Simulation summary

| Formula | Symmetry | System | Theory | Remark | Result | measured |
|---|---|---|---|---|---|---|
| AlPSiS | P3m1 | - | LDA | - | harmonic average of the effective mass of holes over crystal directions 0.461 m₀; Voigt–Reuss–Hill shear modulus 20.91 GPa; Hill-averaged Young's modulus 52.32 GPa; elastic constant C11 140.9 GPa; elastic constant C12 31.92 GPa | - |
| MgAl2O4 | Cmcm | - | PET-OMAD-S (machine-learned potential) | - | average lattice thermal conductivity at 300 K 13.23 W/m·K; mean κ_lat of the monoisotopic crystal at T = 300 K 13.39 W/m·K | MgAl2O4 (Fd-3m): thermal conductivity = 15 W/(m K) (ceramic) |
| Sr2PI | P-3m1 | - | PET-OMat-S (machine-learned potential) | without LO-TO splitting | highest-frequency Γ mode without LO–TO splitting 232 cm^-1 | - |
| LaHgSi | I41md | - | r2SCAN | - | V/N 25 Å³/atom | - |
| ZrTi2ZnIn2 | I4/mmm | - | BEEF-vdW | - | N(E) within ~0.4 eV of EF 0.937 states/eV per atom; ΔE_mix vs. P4/mmm Zr3ZnIn2 and P4/mmm Ti3ZnIn2 7.740 meV/atom | - |
| PtAg5 | P4/mmm | - | mBEEF | - | N(E) within ~0.2 eV of EF 0.324 states/eV per atom | - |
| CaSnTe2 | P4/mmm | - | LDA | - | formation energy -1.0 eV per atom | - |
| NbWAu2 | Pmmm | - | HSE06 | doubtful: it includes the strain energy of another functional's geometry | formation energy 0.2 eV per atom | - |
| Ca2Zn2SeS3 | C2 | - | r2SCAN | - | harmonic average of the effective mass of holes over crystal directions 0.745 m₀ | - |
| Sc2ZnIn | Fm-3m | - | LAK | - | N(E) within ~0.2 eV of EF 0.684 states/eV per atom; mean carrier speed at the Fermi energy 3.352 10⁵ m/s | - |
| Ta4V3 | P6/mmm | - | PBEsol | - | elastic constant C33 345.6 GPa; elastic constant C44 67.36 GPa; polycrystalline Poisson's ratio ν (Hill average) 0.362; longitudinal acoustic velocity (polycrystalline average) 4.693 km s⁻¹; S-wave velocity of the polycrystalline material 2.185 km s⁻¹; Debye temperature ΘD from the average sound velocity 291.8 K | - |
| AgBSeS | Cc | - | r2SCAN | - | V/N 21 Å³/atom | - |
| Ru2NiAl3 | P4/mmm | - | PBEsol | - | ρλ product along [001] 15.59 10⁻¹⁶ Ω m² | - |
| CoZnSn2O6 | R3 | - | HISS | - | calculated bandgap 4.1 eV | - |
| Eu10MgCd | I4/mmm | - | r2SCAN | - | N(E) within ~0.4 eV of EF 2.429 states/eV per atom; spin polarisation in the vicinity of the Fermi level 65.13 %; Voigt–Reuss–Hill shear modulus 11.13 GPa; Hill-averaged Young's modulus 26.94 GPa; elastic constant C11 28.82 GPa; elastic constant C12 8.40 GPa | - |
| Al7As2Sb5 | R3m | - | DD-RSH-CAM | - | calculated bandgap 1.0 eV | - |
| BeHg2Te3 | Cmc2_1 | - | r2SCAN | - | V/N 30 Å³/atom | - |
| Cu5Ge | Cmmm | - | r2SCAN+D3(BJ)-ATM | - | N(E) within ~0.2 eV of EF 0.295 states/eV per atom | - |
| MgHg3RhNi | C2/m | at a pressure of 4 GPa | optB88-vdW | - | V/N 20 Å³/atom | - |
| ZrTi2Se6 | P-3m1 | ε_[1-100] = -1.2%, uniaxial | r2SCAN+D3(BJ) | - | unit-cell parameter a 3.599 Å; lattice parameter c 18.23 Å; calculated density 5.329 g/cc; average distance from each atom to its closest neighbor 2.587 Å; minimum distance from Ti to its nearest neighbors 2.555 Å; longest Ti–neighbour distance in the first coordination sphere 2.567 Å | - |
| InGaPSb | Pmn21 | - | PBEsol | without LO-TO splitting | highest-frequency Γ mode without LO–TO splitting 338 cm^-1 | - |
| BeCdGeS3O | P1 | under biaxial strain of +1% in the (010) plane | WC | - | calculated bandgap 1.6 eV | - |
| Ta3MoCo2 | Fmm2 | - | LDA (VWN) | - | N(E) within ~0.2 eV of EF 0.906 states/eV per atom | - |
| Ge5SSe3Te | R3m | at a pressure of 6 GPa | r2SCAN | - | relative volume change -12.31 % | - |